Simulation summary

* CuIn5S4Se4 (Cmm2): PET-OMat-S+D3(BJ) (machine-learned potential) (remark: without LO-TO splitting) highest Γ-point phonon frequency 335 cm-1
* B3AlN2Sb2 (Pmm2): PET-OMAD-S (machine-learned potential) (remark: without LO-TO splitting) highest Γ-point phonon frequency 1459 cm-1
* MgCd3S2Se2 (P3m1): DFT-PBEsol (remark: without LO-TO splitting) highest Γ-point phonon frequency 353 cm-1
* SnO, two-dimensional structure, +1% in-plane biaxial strain: DFT (LDA) (remark: without LO-TO splitting) highest Γ-point phonon frequency 592 cm-1
* CoIrNiAl (Pmmm): DFT-PBEsol (remark: without LO-TO splitting) highest Γ-point phonon frequency 343 cm-1
* ScInN2 (R-3m), +1% biaxial strain in the (11-20) plane: PET-OMat-S (machine-learned potential) (remark: without LO-TO splitting) highest Γ-point phonon frequency 540 cm-1
* LiYAuP2 (Pmmm): PET-OMAD-S (machine-learned potential) (remark: without LO-TO splitting) highest Γ-point phonon frequency 458 cm-1
* ScAlN2 (P3m1): DFT-PBE (remark: without LO-TO splitting) highest Γ-point phonon frequency 771 cm-1
* PdPt (P4/mmm), lattice parameters set to NiPt values: DFT-PBE (remark: without LO-TO splitting) highest Γ-point phonon frequency 282 cm-1
* Li2BaGa2 (I4/mmm): PET-OMAD-S (machine-learned potential) (remark: without LO-TO splitting) highest Γ-point phonon frequency 293 cm-1
* SiCO4 (P2), (001) plane strained biaxially by +4.5%: DFT-PBEsol (remark: without LO-TO splitting) highest Γ-point phonon frequency 1242 cm-1
* TaS2, sheet: PET-MAD-S 1.6 (machine-learned potential) (remark: without LO-TO splitting) highest Γ-point phonon frequency 367 cm-1